Within HSE06-D3(BJ)//r2SCAN+rVV10, the reaction Si-H* + SiCl4 → Si-SiCl3* + HCl on H/Si(100)-(2×1) at one H per dimer atom (1.18 nm² cell) (remark: r2SCAN+rVV10 missed its lab check on barriers; other bonds change too) is found to have an activation energy E_a referenced to the adsorbed state of 1.98 eV, a ΔE_TS (vs. separated reactants) of 1.53 eV and a max ΔE‡ from a minimum on the path of 2.07 eV.
The etch step (*O)2SiF2 + HCl(g) → (*O)SiClF2 + *OH (HCl breaking the Si-O back bond) on α-quartz SiO2(0001) with 9.7 OH per nm², all in geminal Si(OH)2 pairs (1.44 nm² cell) was studied in ωB97M-V//r2SCAN+rVV10 with a CCSD(T) cluster correction (remark: r2SCAN+rVV10 missed its lab check on barriers; a higher saddle may lie on the way; the saddle covers only a later part of the step), where its activation energy E_a, referenced to the adsorbed state equals 1.83 eV and its apparent activation barrier relative to the separated reactants equals 1.35 eV.
Within r2SCAN+rVV10, the ligand transfer F* + Hacac → acac* + HF, which hands acac to a top Al atom (originally bonded to 4 F and 2 O) on amorphous-phase AlOF (1.39 nm² cell) (remark: this method missed its lab check on barriers; a higher saddle may lie on the way; a lower path may exist; one site of one small amorphous model; the barrier may be largely the molecule's release from another site; the starting site has a lower form) is found to have an activation energy E_a, referenced to the adsorbed state of 2.10 eV and an apparent activation barrier relative to the separated reactants of 0.67 eV.
The reaction C3H8(g) → CH(CH3)2* + H* (dissociative adsorption; CH(CH3)2 goes to the Ga atom and H to the N atom) at two bonded surface atoms (bare Ga and bare N) on unpassivated clean GaN(10-10) surface (1.32 nm² cell) was studied in ωB97M-V//r2SCAN+rVV10 (remark: r2SCAN+rVV10 missed its lab check on barriers), where its E_a (relative to the adsorbed state) equals 1.35 eV, its relative energy of the transition state (zero = separated reactants) equals 0.75 eV, its activation energy of the reverse reaction equals 2.63 eV and its ΔE‡_overall, largest rise from any state to a subsequent one equals 1.35 eV.